First-principles data

crystal	space group	case	method	volume per atom [Å³ per atom]
monoclinic GaIn3N4	Cm, monoclinic	Cm ordering, 46% unlike pairs	r2SCAN	14.5
trigonal SnZrSSe3	P3m1, trigonal	biaxial ε_∥ = +1.2%, (0001) plane	SevenNet-l3i5+D3(BJ) (machine-learned potential)	25.0
BaCdSn2	Amm2	-	PET-MAD-S 1.6 (machine-learned potential)	34.4
monoclinic GeSi2O6	C2, monoclinic	biaxial ε_∥ = +1.6%, (001) plane	SevenNet-l3i5 (machine-learned potential)	14.0